Computed values

Crystal  Space group  Method  Result
Mg4Pd2PtAu  R-3m  r2SCAN  stiffness coefficient c11 175 GPa; stiffness coefficient c12 83.8 GPa; stiffness coefficient c13 64.2 GPa; stiffness coefficient c33 194 GPa; stiffness coefficient c44 25.3 GPa; stiffness coefficient c14 -28.0 GPa
monoclinic C12H10Li2N4O10  P2_1/m  r²SCAN+rVV10  stiffness coefficient c11 35.9 GPa; stiffness coefficient c12 13.9 GPa; stiffness coefficient c13 22.3 GPa; stiffness coefficient c22 104 GPa; stiffness coefficient c23 31.6 GPa; stiffness coefficient c33 50.4 GPa